{"formula": "PtGaGe", "sg": "F-43m", "xc": "GGA-PBEsol", "enthalpy of formation [eV atom⁻¹]": -0.50}
{"formula": "ZnHg₃Te₄", "sg": "Pm, #6", "xc": "GGA-PBEsol", "enthalpy of formation [eV atom⁻¹]": -0.19}
{"formula": "Rb2SBr6", "sg": "Fm-3m", "xc": "HSE", "enthalpy of formation [eV atom⁻¹]": -0.87}
{"formula": "Fr2KYI6", "sg": "Fm-3m", "xc": "PET-MAD-S 1.6 (machine-learned potential)", "enthalpy of formation [eV atom⁻¹]": -1.86}
{"formula": "Ca3Al2O6", "sg": "I4/mmm", "xc": "HSE", "enthalpy of formation [eV atom⁻¹]": -3.06, "observed": "Ca3Al2O6 (Pa-3): formation enthalpy -3587.8 kJ/mol (298.15 K)"}
{"formula": "GaInB₂N₃Sb", "sg": "Cm, #8", "xc": "HSE", "enthalpy of formation [eV atom⁻¹]": -0.26}
{"formula": "TaGe", "sg": "I4₁md, #109", "xc": "RPA@r²SCAN", "enthalpy of formation [eV atom⁻¹]": -0.06}
{"formula": "SnSrLi₂Te₂Se₂", "sg": "Fmm2, #42", "xc": "PET-OMat-S (machine-learned potential)", "enthalpy of formation [eV atom⁻¹]": -1.00}
{"formula": "CdCaSrBa₂", "sg": "P4/mmm, #123", "xc": "GGA-PBEsol", "enthalpy of formation [eV atom⁻¹]": 0.02}
{"formula": "OsBa₂O₆", "sg": "P3̄m1, #164", "xc": "RPA@r²SCAN", "enthalpy of formation [eV atom⁻¹]": -2.08}
{"formula": "GaAl5PAs5", "sg": "P3m1", "xc": "SCAN", "enthalpy of formation [eV atom⁻¹]": -0.58}
{"formula": "Co₂NiSi₂", "sg": "P3m1, #156", "xc": "LDA", "enthalpy of formation [eV atom⁻¹]": -0.49}